Compound & Case & Method & Remark & Shortest Br(adsorbate)-Ni(surface) bond length [Å] \\
\hline
HBr adsorbed on bare NiSi(010), in the setting Pnma, whose b is the shortest axis & coverage 0.89 per nm², intact & rev-vdW-DF2 & the thin slab distorts; the surface is metastable, as it has a lower form; at best metastable, as a reacted form is lower in r2SCAN+rVV10 & 2.70 \\